Simulation summary

[DFT (PBEsol)] FePt3 in P4/mmm, W substituting for Fe, 1 in 8: substitutional energy = -0.64 eV
[PET-MAD-S 1.6 (machine-learned potential)] TaMoSe3Te in Pmm2, neutral Te vacancy, 24-atom cell, from the pure elements (remark: doubtful: it includes the strain energy of another functional's geometry): defect formation energy = 2.43 eV
[DFT (PBEsol)] intermetallic HfTa3Mn2Au18 in I4mm: electronic density of states near the Fermi level (within about 0.4 eV) = 1.028 states/eV per atom, near-EF spin polarization = -15.47 %, largest atomic spin magnetic moment = 4.262 Bohr magnetons, excess enthalpy over a mechanical mixture of P4/mmm Hf2MnAu9 and P4/mmm Ta2MnAu9 = -0.782 meV per atom
[DFT (PBEsol)] tetragonal scheelite BiVO4 in I41/a, (101) surface, 4.7 Å film: surface energy σ = 0.32 J/m^2